formula & case & functional & lowest Wiberg bond order from Hf to the ligand's phenolic O & highest Wiberg bond order from Hf to the ligand's phenolic O & lowest Wiberg bond order from Hf to water & highest Wiberg bond order from Hf to water \\
\hline
aqueous [Hf(C6H4O2)2(H2O)3] & distorted pentagonal bipyramidal, singlet, ligand bound by 4 phenolic O; ligand, in any protonation state: catecholate & ωB97M-V/SMD//B3LYP-D4 with no outer waters & 0.53 & 0.70 & 0.34 & 0.36 \\